Simulation summary

TiV₂N (titanium vanadium nitride) [P4/nmm, no. 129], (100) facet, 7.5-Å-thick slab by r2SCAN meta-GGA => work function φ 3.50 eV
Sc₃Se (scandium selenide) [Cmcm, no. 63], (001) facet, 16.9-Å-thick slab by DFT-LDA => work function φ 3.21 eV
TiIr2 [Cmmm], (010) surface, 5.9 Å film by GGA-PBEsol => work function φ 5.11 eV
Zr₄GeC₂As(112̄0) [P6̄m2, no. 187], 6.7-Å-thick slab by HSE06 hybrid DFT => work function φ 3.18 eV
intermetallic TiVZn₄(110) [P4/mmm, no. 123], 7.7-Å-thick slab by WC (remark: doubtful) => work function φ 3.44 eV
CaY3Bi4 [P2/c], (010) surface, 8.8 Å film by HSEsol => work function φ 4.39 eV
InBi₃Te₄ (indium bismuth telluride) [I4/mmm, no. 139], (100) facet, 16.0-Å-thick slab by GGA-PBEsol => work function φ 3.99 eV
intermetallic CaAu₂In₂, slab model of the (100) surface, thickness ≈ 9 Å, indices referred to the ordered cell, Sn substituted for the outermost In by HSE06 hybrid DFT => work function φ 4.13 eV
CuZnAs (copper zinc arsenide) [F4̄3m, no. 216], (110) facet, 8.1-Å-thick slab by r2SCAN meta-GGA (remark: doubtful) => work function φ 4.55 eV
intermetallic Cr₈Ru₅(101̄1) [R3̄m, no. 166], 7.9-Å-thick slab by mBEEF => work function φ 4.44 eV
intermetallic Fe₈Ga(110) [I4/mmm, no. 139], 6.0-Å-thick slab by GGA-PBEsol => work function φ 5.11 eV
intermetallic La₃Ni₇Cu₂(100) [C2/m, no. 12], 4.1-Å-thick slab by DFT-LDA => work function φ 3.65 eV